Computed values

Q: What does HISS + one-dimensional multiphonon theory with HSE06 coupling give for a N-on-S substitution in zinc-blende ZnS (total magnetization (μB): 1 for q = +2, 0 for q = +1) (remark: it has rearranged away from the named sites; the carrier changes its orbital on the way; such values missed their lab check badly, and real capture can be far faster)?
A: The hole capture cross section by direct multiphonon emission at 300 K for the defect in charge state +1 is 2.1e-19 cm².

Task: estimate the ωB97M-V/SMD//B3LYP-D4 result for wet-chemical oxidation of the Si-H bond in SiH₃-H with an aqueous H₂SO₅ solution (3 more explicit waters, c(etchant) = 1 mol/L, etchant preassembled, oxidation in one step) (remark: this method missed its lab check).
Answer: ΔGRC relative to isolated reactants (T = 25 °C) 26.0 kJ mol⁻¹ and G(product complex) − G(separated reactants) at 25 °C -407.7 kJ mol⁻¹

Q: What does RPBE on rescaled r2SCAN geometries give for B trapped at a vacancy of Ru in Ru₂Al₃ (No. 139) (B in a 4Ru+1Al shell, one Al atom on an Ru site, vacancy-formation cost included, α-rhombohedral B and elemental Ru as reservoirs) (remark: not checked against measurements)?
A: The dissolution energy neglecting zero-point vibrations is 2.17 eV.

Q: What does r2SCAN+rVV10 give for the reaction O-In(acac)2* + H2O → O-In(OH)(acac)* + Hacac (co-reactant's ligand exchange; following O-H* + In(acac)3 → O-In(acac)2* + Hacac; the grafted In is bonded to one O and one OH of the surface) on α-cristobalite SiO₂(101) at a hydroxyl coverage of 4.9 nm⁻² (one OH per silanol Si) (1.63 nm² supercell)?
A: The post-reaction HOMO level of the slab relative to E_vac (any gaseous by-product removed) is -6.44 eV, the slab ε_LUMO referenced to the vacuum level (after the step, any evolved gas removed) is -2.65 eV and the post-step minus pre-step surface dipole moment per cell (outward positive, any released gas excluded) is 0.36 e Å.